α-cristobalite SiO2(101) with 4.9 single silanols per nm², band of the rock of CH3 bonded to C (mixed with the skeletal bend at CH bonded to two C and O; the 5th highest in wavenumber of 5 such; 2 modes per cell) at the reacting site after the step O-H* + Hf(OiPr)4 → O-Hf(OiPr)3* + iPrOH, 1.6 nm² cell by rev-vdW-DF2 (remark: such values missed their lab check in r2SCAN+rVV10; the product may have lower forms; less sure, as it couples to atoms that were held) → mean harmonic wavenumber weighted by IR intensity 402 cm-1